Simulation summary

[rVV10] monoclinic C4H4N8 (#14), under 2 GPa pressure: electron effective mass = 1.47 m₀
[r²SCAN] monoclinic Ru2CuAl6 (#12): a = 8.949 angstrom, b-axis lattice constant = 3.135 angstrom, unit-cell edge length c = 9.434 angstrom, volumetric mass density = 5.726 g/cm^3, mean distance to the closest neighbouring atom = 2.574 angstrom, β angle of the conventional unit cell = 110.4 °
[MACE-MPA-0 (machine-learned potential)] In2Al4PSb5 (Cm), -3.6% biaxial strain in the (001) plane: average volume per atom = 28.7 Å³ per atom
[AM05] hexagonal MnPdP (#189), ↑↑ spin arrangement: magnetic moment per atom = 0.96 μ_B/atom
[GGA-PBEsol] orthorhombic Gd3Si7 (#65): B_0 = 88 GPa
[HSE] Bi2Ge2O7 (C2/m): calculated band gap = 3.17 eV
[PET-OMat-S+D3(BJ) (machine-learned potential)] rhombohedral As2O3 (#160), uniaxially strained by -2% along [1-100] (remark: doubtful: it relaxed to a cell whose proportions differ from the given one's by over 8%): strain energy = 2.450 meV atom⁻¹, axial stress under uniaxial loading (tensile positive) = -2.167 GPa
[PET-OMat-S (machine-learned potential)] orthorhombic Nb5As (#65): ΔE_f = -0.17 eV/atom
[GGA-PBEsol] monoclinic Cs2UO2Cl4 (#12), +1.5% (001) biaxial strain: strain energy = 0.837 meV atom⁻¹, mean in-plane stress (negative in compression) = 0.306 GPa
[HSE] monoclinic CoPt3Ni4 (#12): magnetic moment per atom = 0.83 μ_B/atom
[TM] SnCl2O3S2 (P3121): electron effective mass = 1.04 m₀
[MACE-MPA-0 (machine-learned potential)] cubic BaSmPt4 (#216): ΔE_f = -0.84 eV/atom
[HSE] Ti3Sn (Cmcm), at 12 GPa: density of states within about 0.2 eV of the Fermi energy = 0.546 states/eV per atom
[HISS] rhombohedral HfTi3C2N2 (#166): calculated band gap = 0.00 eV
[GGA-PBEsol] tetragonal Ba2Al2P2O (#139): average volume per atom = 23.6 Å³ per atom
[AM05] monoclinic HfV3O8 (#12): magnetic moment per atom = 0.25 μ_B/atom